Formula	Space group	System	Method	Remark	Surface energy γ [J/m²]
monoclinic In₂PSb (100) surface	No. 5	4.4 Å slab	r2SCAN+D3(BJ)-ATM+SOC	doubtful: it includes the strain energy of another functional's geometry	0.5
monoclinic InAl₃As₃Sb (010) surface	No. 8	6.3 Å slab	r2SCAN+D3(BJ)	doubtful: it includes the strain energy of another functional's geometry	0.9
orthorhombic HfCoGe (100) surface	No. 62	16.0 Å slab	PBEsol	-	2.4
hexagonal Ru₃Ir (11-20) surface	No. 187	6.7 Å slab	r2SCAN	-	3.6
tetragonal Au₃Ag (100) surface	No. 139	6.1 Å slab	WC	doubtful: it includes the strain energy of another functional's geometry	1.2
monoclinic silver metaborate (001) surface	No. 15	5.7 Å slab	PBEsol	-	0.7
monoclinic FeBi₂SnO₆ (010) surface	No. 14	6.0 Å slab	HSE06	-	0.6
cubic AgS₂ (001) surface	No. 205	9.2 Å slab	HSE06	doubtful: it includes the strain energy of another functional's geometry	0.2
orthorhombic GaAlAsSb (100) surface	No. 25	10.5 Å slab	HISS	doubtful: it includes the strain energy of another functional's geometry	0.7
rhombohedral Co₃PdNi (11-20) surface	No. 160	8.9 Å slab	PET-OMat-S (machine-learned potential)	-	2.0
monoclinic In₂GaAlSe₆ (010) surface	No. 15	8.2 Å slab	HSEsol	doubtful: it includes the strain energy of another functional's geometry	0.2
trigonal Hg₃S₂Se (11-20) surface	No. 156	6.3 Å slab	WC	doubtful: it includes the strain energy of another functional's geometry	0.3
tetragonal Hf₃Mn₂Ir (110) surface	No. 123	8.9 Å slab	PET-OMat-S (machine-learned potential)	-	1.9
ZrTaW2C4	P21/m	(001) surface, 9.0 Å film	r2SCAN	-	1.5
rhombohedral GaAlBi₂ (11-20) surface	No. 160	9.0 Å slab	HSE06	doubtful: it includes the strain energy of another functional's geometry	0.4
orthorhombic lead sesquioxide (001) surface	No. 62	11.7 Å slab	WC	doubtful: it includes the strain energy of another functional's geometry	0.9
trigonal cesium hexafluoroplatinate(IV)	No. 164	(11-20) facet, 9.3 Å slab	PBEsol	-	0.3
orthorhombic Au₅Ag₂Al (100) surface	No. 55	14.0 Å slab	EAM (force field)	-	1.2
tetragonal Hf₄NbN₄ (001) surface	No. 87	6.8 Å slab	PBEsol	-	1.9
Pt2AgZn2	P4/mbm	(101) surface, 10.5 Å film	r2SCAN+SOC	doubtful: it includes the strain energy of another functional's geometry	1.6
orthorhombic Mg₈AuAl₂ (001) surface	No. 71	21.4 Å slab	HSE06	doubtful: it includes the strain energy of another functional's geometry	0.7
tetragonal Y₃CuZn₂ (101) surface	No. 123	13.2 Å slab	r2SCAN+SOC	doubtful: it includes the strain energy of another functional's geometry	1.4
monoclinic ScCuSSe (110) surface	No. 12	10.7 Å slab	PET-OMat-S+D3(BJ) (machine-learned potential)	-	1.0
tetragonal Ti₃Mo₂Zn (101) surface	No. 123	6.0 Å slab	PET-OMat-S (machine-learned potential)	-	2.1